compound; case; functional; remark; quadrupole coupling C_Q of ¹⁷O [MHz]
amorphous InGaZnO4 (cooled at 3 K/ps); "O atom (bonded to 1 Ga and 2 Zn; to 1 Ga and 3 Zn without the defect; 1.70 Å from the defect) at interstitial H (charge +1; as a hydroxyl; nearest metals Zn at 2.5 Å, In at 2.6 Å, Ga at 2.9 Å, Zn at 2.9 Å and Zn at 3.1 Å)"; LAK on r2SCAN geometries; "such values missed their lab check; a learned potential made the glass; includes a lasting rearrangement of the glass"; 3.10
amorphous In-Ga-Zn oxide (In:Ga:Zn = 3:1:2); O atom (bonded to 1 In, 1 Ga and 1 Zn at 1.89 to 2.07 Å), defect-free, quenched sample 2; LAK on r2SCAN geometries; "such values missed their lab check; a learned potential made the glass"; 4.10
a-InGaZnO (In:Ga:Zn = 1:3:2); "O atom (bonded to 1 Ga and 2 Zn; 2.76 Å from the defect) at an O vacancy holding one H (charge +1; as H on metal; the missing O was bonded to 1 In, 1 Ga and 1 Zn; nearest metals Zn at 1.8 Å, In at 2.2 Å, Ga at 2.7 Å, Zn at 3.3 Å and Zn at 3.7 Å)"; LAK on r2SCAN geometries; "such values missed their lab check; a learned potential made the glass"; 3.85
a-InGaZnO (In:Ga:Zn = 2:1:3); "O atom (bonded to 1 In and 3 Zn; 3.57 Å from the defect) at an O vacancy (charge +2; the missing O was bonded to 1 In, 1 Ga and 2 Zn; nearest metals Zn at 2.1 Å, Zn at 2.1 Å, In at 2.4 Å, Ga at 2.6 Å and In at 3.0 Å)"; HSE06 on r2SCAN geometries; "such values missed their lab check; a learned potential made the glass"; -1.74